[HSE06 + transition-state theory with r2SCAN prefactors] O vacancy holding two H in amorphous In-Ga oxide (In:Ga = 3:1), averaged across sites (remark: a learned potential made the glass; not checked against measurements; in r2SCAN it would probably ionise first at some sites; a larger cell would probably lower r2SCAN's barrier at most sites): log10 hop frequency per second over the lowest barrier taking two H bonded to metals to one H bonded to a metal plus a hydroxyl, charge 0, 100 °C = -1.1, log10 hop frequency per second over the lowest barrier taking two H bonded to metals to one H bonded to a metal plus a hydroxyl, charge 0, 250 °C = 3.0, log10 hop frequency per second over the lowest barrier taking two H bonded to metals to one H bonded to a metal plus a hydroxyl, charge 0, 400 °C = 5.3
[DD-PBE0 + transition-state theory with r2SCAN prefactors] O vacancy capturing one H in amorphous Ga-Zn-O (Ga:Zn = 2:1), averaged across sites (remark: a learned potential made the glass; not checked against measurements): log₁₀ Γ (Γ in s⁻¹), minimum-barrier hop from metal-bonded H to hydroxyl, charge +1, T = 100 °C = -5.2, log₁₀ Γ (Γ in s⁻¹), minimum-barrier hop from metal-bonded H to hydroxyl, charge +1, T = 250 °C = 0.0, log₁₀ Γ (Γ in s⁻¹), minimum-barrier hop from metal-bonded H to hydroxyl, charge +1, T = 400 °C = 3.0
[r2SCAN + transition-state theory] H interstitial in amorphous In-Zn-O (In:Zn = 1:5), averaged across sites (remark: a learned potential made the glass; not checked against measurements): order of magnitude (log10) of the per-second rate at which the proton moves to another O by its lowest-barrier hop at 100 °C, charge state +1 = 5.6, order of magnitude (log10) of the per-second rate at which the proton moves to another O by its lowest-barrier hop at 250 °C, charge state +1 = 7.8, order of magnitude (log10) of the per-second rate at which the proton moves to another O by its lowest-barrier hop at 400 °C, charge state +1 = 9.0
[HSE06 (relaxed in HSE06) + transition-state theory with r2SCAN prefactors] O-vacancy defect in amorphous Ga2O3, averaged across sites (remark: a learned potential made the glass; not checked against measurements; in r2SCAN it would probably ionise first at most sites; a larger cell would probably lower r2SCAN's barrier at most sites): log10 vacancy hopping rate [s⁻¹], lowest-Ea jump, charge 0, 100 °C = -11.7, log10 vacancy hopping rate [s⁻¹], lowest-Ea jump, charge 0, 250 °C = -4.4, log10 vacancy hopping rate [s⁻¹], lowest-Ea jump, charge 0, 400 °C = -0.4
[HSE06 (relaxed in HSE06) + transition-state theory with r2SCAN prefactors] an interstitial H2 molecule in amorphous InGaZnO4 (cooled at 270 K/ps), mean over sites beside voids (remark: a learned potential made the glass; not checked against measurements): log10 of the lowest-barrier hop rate per second, H2 → H on metal + hydroxyl, charge 0, 100 °C = 6.3, log10 of the lowest-barrier hop rate per second, H2 → H on metal + hydroxyl, charge 0, 250 °C = 7.9, log10 of the lowest-barrier hop rate per second, H2 → H on metal + hydroxyl, charge 0, 400 °C = 8.7
[r2SCAN + transition-state theory] an O vacancy holding one H in amorphous Ga-Zn oxide (Ga:Zn = 1:2), mean over sites (remark: a learned potential made the glass; not checked against measurements): lg(k/s⁻¹) for the lowest-barrier H jump from metal to metal at 100 °C in charge state +1 = -10.3, lg(k/s⁻¹) for the lowest-barrier H jump from metal to metal at 250 °C in charge state +1 = -3.5, lg(k/s⁻¹) for the lowest-barrier H jump from metal to metal at 400 °C in charge state +1 = 0.3
[r2SCAN + transition-state theory] two H trapped at one O vacancy in amorphous In–Ga–Zn–O with an In:Ga:Zn cation ratio of 2:1:3, averaged across sites (remark: a learned potential made the glass; not checked against measurements): lg(k/s⁻¹) for the lowest-barrier H jump from metal to metal at 100 °C in charge state 0 = 2.4, lg(k/s⁻¹) for the lowest-barrier H jump from metal to metal at 250 °C in charge state 0 = 5.5, lg(k/s⁻¹) for the lowest-barrier H jump from metal to metal at 400 °C in charge state 0 = 7.1
[HSE06 + transition-state theory with r2SCAN prefactors] two H trapped at one O vacancy in amorphous In–Ga–Zn–O with an In:Ga:Zn cation ratio of 2:3:1, averaged across sites (remark: a learned potential made the glass; not checked against measurements; in r2SCAN it would probably ionise first at some sites): lg(k/s⁻¹) for the lowest-barrier H jump from metal to metal at 100 °C in charge state 0 = -2.4, lg(k/s⁻¹) for the lowest-barrier H jump from metal to metal at 250 °C in charge state 0 = 2.0, lg(k/s⁻¹) for the lowest-barrier H jump from metal to metal at 400 °C in charge state 0 = 4.4
[HISS + transition-state theory with r2SCAN prefactors] V_OH defect (one H inside an O vacancy) in a-In-Ga-Zn-O with In:Ga:Zn = 5:1:3, averaged across sites (remark: a learned potential made the glass; not checked against measurements; in r2SCAN it would probably ionise first at some sites): lg(k/s⁻¹) for the lowest-barrier H jump from metal to metal at 100 °C in charge state +1 = -12.1, lg(k/s⁻¹) for the lowest-barrier H jump from metal to metal at 250 °C in charge state +1 = -4.8, lg(k/s⁻¹) for the lowest-barrier H jump from metal to metal at 400 °C in charge state +1 = -0.8
[DD-PBE0 + transition-state theory with r2SCAN prefactors] an O vacancy holding two H in amorphous In-Ga oxide (In:Ga = 1:2), mean over sites (remark: a learned potential made the glass; not checked against measurements; a larger cell would probably lower r2SCAN's barrier at some sites): log₁₀(k/s⁻¹), 2 M–H → H2 via the lowest barrier, charge state 0, 100 °C = -11.8, log₁₀(k/s⁻¹), 2 M–H → H2 via the lowest barrier, charge state 0, 250 °C = -4.4, log₁₀(k/s⁻¹), 2 M–H → H2 via the lowest barrier, charge state 0, 400 °C = -0.2
[r2SCAN + transition-state theory] interstitial H2 in amorphous InGaZnO_x (In:Ga:Zn = 1:3:2), mean across sites adjacent to voids (remark: a learned potential made the glass; not checked against measurements): log10 of the lowest-barrier hop rate per second, H2 → H on metal + hydroxyl, charge 0, 100 °C = 3.0, log10 of the lowest-barrier hop rate per second, H2 → H on metal + hydroxyl, charge 0, 250 °C = 5.5, log10 of the lowest-barrier hop rate per second, H2 → H on metal + hydroxyl, charge 0, 400 °C = 7.0
[HSE06 (relaxed in HSE06) + transition-state theory with r2SCAN prefactors] V_O defect in amorphous In-Zn oxide, In/Zn = 5/1, averaged across sites (remark: a learned potential made the glass; not checked against measurements): log10 vacancy hopping rate [s⁻¹], lowest-Ea jump, charge +2, 100 °C = 5.4, log10 vacancy hopping rate [s⁻¹], lowest-Ea jump, charge +2, 250 °C = 7.4, log10 vacancy hopping rate [s⁻¹], lowest-Ea jump, charge +2, 400 °C = 8.7
[DD-PBE0 + transition-state theory with r2SCAN prefactors] two H trapped at one O vacancy in amorphous In–Ga–Zn–O with an In:Ga:Zn cation ratio of 2:1:1, averaged across sites (remark: a learned potential made the glass; not checked against measurements): lg(k/s⁻¹) for the lowest-barrier H jump from metal to metal at 100 °C in charge state 0 = 5.9, lg(k/s⁻¹) for the lowest-barrier H jump from metal to metal at 250 °C in charge state 0 = 8.0, lg(k/s⁻¹) for the lowest-barrier H jump from metal to metal at 400 °C in charge state 0 = 9.1
[HSE06 (relaxed in HSE06) + transition-state theory with r2SCAN prefactors] hydrogen interstitial defect in amorphous In-Ga-Zn oxide of metal composition In:Ga:Zn = 4:1:1, averaged across sites (remark: a learned potential made the glass; not checked against measurements; only 5 of 28 sites gave a value; in r2SCAN it would probably ionise first at most sites; a larger cell would probably lower r2SCAN's barrier at most sites): log₁₀ Γ (Γ in s⁻¹), minimum-barrier hop from metal-bonded H to hydroxyl, charge -1, T = 100 °C = -2.0, log₁₀ Γ (Γ in s⁻¹), minimum-barrier hop from metal-bonded H to hydroxyl, charge -1, T = 250 °C = 2.4, log₁₀ Γ (Γ in s⁻¹), minimum-barrier hop from metal-bonded H to hydroxyl, charge -1, T = 400 °C = 4.9
[HSE06 + transition-state theory with r2SCAN prefactors] O vacancy holding two H in amorphous In-Ga oxide (In:Ga = 2:1), averaged across sites (remark: a learned potential made the glass; not checked against measurements; only 4 of 8 sites gave a value; in r2SCAN it would probably ionise first at some sites): log10 hop frequency per second over the lowest barrier taking two H bonded to metals to one H bonded to a metal plus a hydroxyl, charge 0, 100 °C = -3.6, log10 hop frequency per second over the lowest barrier taking two H bonded to metals to one H bonded to a metal plus a hydroxyl, charge 0, 250 °C = 1.3, log10 hop frequency per second over the lowest barrier taking two H bonded to metals to one H bonded to a metal plus a hydroxyl, charge 0, 400 °C = 4.0
[HSE06 + transition-state theory with r2SCAN prefactors] V_OH defect (one H inside an O vacancy) in a-In-Ga-Zn-O with In:Ga:Zn = 1:2:1, averaged across sites (remark: a learned potential made the glass; not checked against measurements; in r2SCAN it would probably ionise first at some sites): log₁₀ Γ (Γ in s⁻¹), minimum-barrier hop from metal-bonded H to hydroxyl, charge +1, T = 100 °C = -2.9, log₁₀ Γ (Γ in s⁻¹), minimum-barrier hop from metal-bonded H to hydroxyl, charge +1, T = 250 °C = 1.7, log₁₀ Γ (Γ in s⁻¹), minimum-barrier hop from metal-bonded H to hydroxyl, charge +1, T = 400 °C = 4.3
[DD-PBE0 + transition-state theory with r2SCAN prefactors] V_O defect in amorphous Ga-Zn oxide, Ga/Zn = 1/1, averaged across sites (remark: a learned potential made the glass; not checked against measurements; in r2SCAN it would probably ionise first at most sites; a larger cell would probably lower r2SCAN's barrier at some sites): log10 vacancy hopping rate [s⁻¹], lowest-Ea jump, charge 0, 100 °C = -11.7, log10 vacancy hopping rate [s⁻¹], lowest-Ea jump, charge 0, 250 °C = -4.5, log10 vacancy hopping rate [s⁻¹], lowest-Ea jump, charge 0, 400 °C = -0.4
[HSE06 (relaxed in HSE06) + transition-state theory with r2SCAN prefactors] single H2 molecule in an interstitial position in amorphous 1:5 In-Ga oxide, mean across sites adjacent to voids (remark: a learned potential made the glass; not checked against measurements): log₁₀(k/s⁻¹) of the lowest-barrier H2 migration hop at 100 °C, q = 0 = -1.3, log₁₀(k/s⁻¹) of the lowest-barrier H2 migration hop at 250 °C, q = 0 = 2.6, log₁₀(k/s⁻¹) of the lowest-barrier H2 migration hop at 400 °C, q = 0 = 4.7
[HSE06 (relaxed in HSE06) + transition-state theory with r2SCAN prefactors] interstitial H in amorphous In-Ga-Zn oxide (In:Ga:Zn = 2:2:1), mean over sites (remark: a learned potential made the glass; not checked against measurements; only 11 of 32 sites gave a value; in r2SCAN it would probably ionise first at some sites; a larger cell would probably lower r2SCAN's barrier at most sites): log₁₀ Γ (Γ in s⁻¹), minimum-barrier hop from metal-bonded H to hydroxyl, charge -1, T = 100 °C = -1.7, log₁₀ Γ (Γ in s⁻¹), minimum-barrier hop from metal-bonded H to hydroxyl, charge -1, T = 250 °C = 2.6, log₁₀ Γ (Γ in s⁻¹), minimum-barrier hop from metal-bonded H to hydroxyl, charge -1, T = 400 °C = 5.0
[HSE06 + transition-state theory with r2SCAN prefactors] O vacancy holding two H in amorphous In-Ga oxide (In:Ga = 1:1), averaged across sites (remark: a learned potential made the glass; not checked against measurements): lg(k/s⁻¹) for the lowest-barrier H jump from metal to metal at 100 °C in charge state 0 = -4.9, lg(k/s⁻¹) for the lowest-barrier H jump from metal to metal at 250 °C in charge state 0 = 0.3, lg(k/s⁻¹) for the lowest-barrier H jump from metal to metal at 400 °C in charge state 0 = 3.1
[HSE06 + transition-state theory with r2SCAN prefactors] two H trapped at one O vacancy in amorphous In–Ga–Zn–O with an In:Ga:Zn cation ratio of 10:1:1, averaged across sites (remark: a learned potential made the glass; not checked against measurements; a larger cell would probably lower r2SCAN's barrier at most sites): log₁₀(k/s⁻¹), 2 M–H → H2 via the lowest barrier, charge state 0, 100 °C = -3.9, log₁₀(k/s⁻¹), 2 M–H → H2 via the lowest barrier, charge state 0, 250 °C = 1.0, log₁₀(k/s⁻¹), 2 M–H → H2 via the lowest barrier, charge state 0, 400 °C = 3.8
[HISS + transition-state theory with r2SCAN prefactors] H interstitial in amorphous Ga-Zn-O (Ga:Zn = 1:5), averaged across sites (remark: a learned potential made the glass; not checked against measurements): order of magnitude (log10) of the per-second rate at which the proton moves to another O by its lowest-barrier hop at 100 °C, charge state +1 = 2.7, order of magnitude (log10) of the per-second rate at which the proton moves to another O by its lowest-barrier hop at 250 °C, charge state +1 = 5.6, order of magnitude (log10) of the per-second rate at which the proton moves to another O by its lowest-barrier hop at 400 °C, charge state +1 = 7.2
[HSE06 + transition-state theory with r2SCAN prefactors] single H2 molecule in an interstitial position in amorphous 1:3 In-Zn oxide, mean across sites adjacent to voids (remark: a learned potential made the glass; not checked against measurements): log₁₀(k/s⁻¹) of the lowest-barrier H2 migration hop at 100 °C, q = 0 = 0.6, log₁₀(k/s⁻¹) of the lowest-barrier H2 migration hop at 250 °C, q = 0 = 4.1, log₁₀(k/s⁻¹) of the lowest-barrier H2 migration hop at 400 °C, q = 0 = 6.0
[HISS + transition-state theory with r2SCAN prefactors] H interstitial in amorphous In-Zn-O (In:Zn = 1:2), averaged across sites (remark: a learned potential made the glass; not checked against measurements; in r2SCAN it would probably ionise first at some sites; a larger cell would probably lower r2SCAN's barrier at some sites): lg(k/s⁻¹) for the lowest-barrier H jump from metal to metal at 100 °C in charge state -1 = 2.8, lg(k/s⁻¹) for the lowest-barrier H jump from metal to metal at 250 °C in charge state -1 = 5.8, lg(k/s⁻¹) for the lowest-barrier H jump from metal to metal at 400 °C in charge state -1 = 7.4